formula  system  method  remark  calculated thin-slab band gap including surface states before the reaction [eV]  energy of the slab's highest occupied state with respect to vacuum prior to reaction [eV]  lowest unoccupied energy level of the starting slab with respect to vacuum [eV]  calculated thin-slab band gap including surface states at the transition state [eV]  calculated thin-slab band gap with surface states for the product surface after any gaseous product has desorbed [eV]  slab HOMO energy vs. vacuum after reaction (any gas-phase product removed) [eV]
OH-terminated amorphous SiO₂ (4.1 OH nm⁻²)  reaction O-H* + O-SnMe(NMe2)2* → (O)2SnMe(NMe2)* + HNMe2 (later ligand exchange; following O-H* + SnMe(NMe2)3 → O-SnMe(NMe2)2* + HNMe2; the grafted Sn is bonded to one O of the surface), 1.45 nm² cell  HSE06-D3(BJ)//r²SCAN+rVV10  one patch of a glass that a learned potential made  4.75  -5.83  -1.09  4.96  4.63  -6.11